First-principles data

compound  space group  system  functional  maximum first-shell Ni–neighbour separation r_max [Å]  ε_zz (z normal to the (001) plane) [%]
YNiC2  Amm2  -2% biaxial strain in the (001) plane  DFT (r2SCAN)  1.982  1.465